Simulation summary

We ran r²SCAN on Co migration by the interstitial mechanism in monoclinic HfO2 (P21/c) (path: the lowest for long-range travel within one plane, charge 0) (remark: a rival form or path lies close; not checked against measurements) and found that its migration volume (positive if pressure raises the barrier) is 8.6 Å3.
When Taᵢ migration in ordered Hf₀.₅Zr₀.₅O₂ (Pc, No. 7) (an ordered alloy, path: the lowest for long-range travel along one line, charge +2) is calculated with r²SCAN (remark: a rival form or path lies close; not checked against measurements), the migration volume (positive if pressure raises the barrier) is 3.8 Å3.
We ran HSE06 on Mgᵢ migration in diamond (C) (path: the lowest for long-range travel, charge +2) (remark: the same calculation in r2SCAN missed its lab check) and found that its migration volume (positive if pressure raises the barrier) is 1.3 Å3, its biaxial strain sensitivity of the activation energy for migration, (001) plane, tension positive is -66 meV/%, its (∂E_m/∂ε)_min over orientations, uniaxial stress along [110], tension positive is -174 meV/% and its largest (most positive) strain coefficient of the migration energy among orientations, under uniaxial tension along [110] is 109 meV/%.
When Naᵢ migration in monoclinic ZrO₂ (path: the lowest for long-range travel within one plane, charge +1) is calculated with HSE06 (remark: a rival form or path lies close; not checked against measurements), the migration volume (positive if pressure raises the barrier) is 6.3 Å3, the biaxial strain sensitivity of the activation energy for migration, (001) plane, tension positive is -161 meV/% and the strain derivative of the migration barrier for uniaxial stress along [100] (tensile strain positive) is -28 meV/%.
We ran r²SCAN on migration of the B_Ga–V_Ga pair in β-Ga₂O₃ (C2/m, No. 12) (path: the lowest for long-range travel along one line, charge -3) (remark: a rival form or path lies close; not checked against measurements) and found that its migration volume (positive if pressure raises the barrier) is -0.8 Å3, its biaxial strain sensitivity of the activation energy for migration, (001) plane, tension positive is -6 meV/% and its strain derivative of the migration barrier for uniaxial stress along [100] (tensile strain positive) is -4 meV/%.
We ran r²SCAN on Caᵢ migration in diamond cubic Si (Fd-3m, No. 227) (path: the lowest for long-range travel, charge +2) (remark: this method missed its lab check) and found that its migration volume (positive if pressure raises the barrier) is 3.6 Å3, its biaxial strain sensitivity of the activation energy for migration, (001) plane, tension positive is -27 meV/%, its (∂E_m/∂ε)_min over orientations, uniaxial stress along [110], tension positive is -75 meV/% and its largest (most positive) strain coefficient of the migration energy among orientations, under uniaxial tension along [110] is 50 meV/%.
When Agᵢ migration in 3C-SiC (path: the lowest for long-range travel, charge +1) is calculated with r²SCAN (remark: a rival form or path lies close; not checked against measurements), the migration volume (positive if pressure raises the barrier) is 0.9 Å3, the rate of change of the diffusion barrier with equibiaxial tensile strain in the (001) plane, lowest value over orientations is -30 meV/%, the maximum ∂E_m/∂ε_biax over orientations, (001) plane, tensile strain positive is -11 meV/%, the (∂E_m/∂ε)_min over orientations, uniaxial stress along [110], tension positive is -147 meV/% and the largest (most positive) strain coefficient of the migration energy among orientations, under uniaxial tension along [110] is 116 meV/%.